We ran DFT (r2SCAN) on a neutral vacancy on the Ag sublattice (site 1 of 2) in tetragonal Ag2ZnAsS4 (No. 82) (32-atom cell, from the pure elements) and found that its defect formation energy is 0.21 eV.
When the (11-20) surface of KTe (P63/mmc) (11.1 Å film) is calculated with hybrid DFT (HSE06), the electron affinity is 2.50 eV.
We ran hybrid DFT (HSE06) on Cd substituting for Pd in tetragonal intermetallic TaPd (No. 129) (1 in 16) (remark: doubtful: it includes the strain energy of another functional's geometry) and found that its substitution energy is 1.84 eV.
When rhombohedral lithium copper chloride (Li3CuCl4) (No. 160) is calculated with HISS, the computed band gap is 4.40 eV.